Simulation summary

CoRuAl2 (space group P4/mmm), uniaxially strained by -1.5% along [001] | MACE-MPA-0 (machine-learned potential) (remark: without LO-TO splitting) | highest zone-center phonon frequency 373 cm-1
Au3Ag3Sn2 (space group Amm2) | DFT (PBE) | longest distance from Au to its first shell of neighbours 3.098 Å
LaZr3Si4 (space group Pm) | PET-MAD-S 1.6 (machine-learned potential) | lowest optical phonon at the zone centre (negative if imaginary) 120.9 cm⁻¹
PbS (space group P6_3/mmc) | WC | theoretical band gap 1.33 eV; vs experiment: PbS (Fm-3m): band gap = 0.42 eV (300 K)